{"formula": "RbSb", "sg": "P2₁2₁2₁", "xc": "r²SCAN", "largest principal value of the r2SCAN BTE lattice thermal conductivity tensor at 300 K [W/m·K]": 0.45}
{"formula": "BaTi₂Nb₂O₆", "sg": "I4/mmm", "case": "temperature: 300", "xc": "r²SCAN", "4ph scattering rate Γ_4ph normalised by the total rate for heat-carrying modes at 300 K (BTE with r2SCAN force constants) [%]": 6.0, "mean free path above which phonons carry half of the heat at 300 K (Boltzmann transport, r²SCAN) [nm]": 55.7}
{"formula": "Pr₂Tc", "sg": "Pnma", "case": "spin-unpolarized", "xc": "r²SCAN", "ΔEf [eV per atom]": 0.22}
{"formula": "TbBi", "sg": "Pm-3m", "case": "(100) surface", "xc": "r2SCAN+rVV10", "remark": "perhaps lowered by a distortion", "surface energy per unit area [J/m2]": 0.70}
{"formula": "Cu2TiTe3", "sg": "C2/m", "case": "wavelength: 500, thickness: 10", "xc": "r2SCAN+rVV10", "flat-surface solar absorptance [%]": 58, "visible light transmittance of a film 10 nm thick [%]": 31, "hyperbolic bandwidth [eV]": 0.00, "polarization-dependent reflectance difference (500 nm) [points]": 4}
{"formula": "Hf2ZrSb", "sg": "P42/mmc", "xc": "r²SCAN", "magnetic moment per atom [Bohr magnetons per atom]": 0.00}
{"formula": "BaSn₃(0001) surface", "sg": "P6₃/mmc", "xc": "r²SCAN", "surface energy per unit area [J/m2]": 0.35}
{"formula": "CuZnGaSe₃", "sg": "Cm", "case": "temperature: 600, bands: hse06, carriers: electrons, doping: 19", "xc": "strained cells' levels (r2SCAN, without spin-orbit coupling)", "electron DP constant [eV]": 6.2}
{"formula": "Ti₂WPd(331) surface", "sg": "Fm3̄m", "xc": "r²SCAN", "surface energy per unit area [J/m2]": 2.58}
{"formula": "ZnGa4As4S", "sg": "R3m", "xc": "r²SCAN", "largest principal value of the r2SCAN BTE lattice thermal conductivity tensor at 300 K [W/m·K]": 22.22}
{"formula": "LiSnP", "sg": "R3̄m", "xc": "vdW-DF-cx", "magnetic moment per atom [Bohr magnetons per atom]": 0.00}
{"formula": "BaAgSeF", "sg": "P4/nmm", "xc": "a thermal average over PBEsol's bands (fitted to HSE06's)", "electron conductivity effective mass (HSE06) [m0]": 0.345}
{"formula": "Sr₂Ni₅Zn₅(110) surface", "sg": "Cmmm", "case": "spin-unpolarized", "xc": "r²SCAN", "surface energy per unit area [J/m2]": 1.13}
{"formula": "weberite-type La₃TaO₇", "xc": "HSE", "computed band gap [eV]": 5.09, "experiment": "band gap = 4.6 eV (orthorhombic weberite)"}
{"formula": "MoO₃", "sg": "Pbcn", "xc": "HSE", "ΔEf [eV per atom]": -1.88, "experiment": "MoO3 (orthorhombic MoO3 type, Pnma): formation enthalpy = -180.3 kcal/mol, or -1.955 eV/atom (298 K)"}
{"formula": "δ-MoN(101̄0) surface", "sg": "P6₃mc", "xc": "r²SCAN", "surface energy per unit area [J/m2]": 2.30}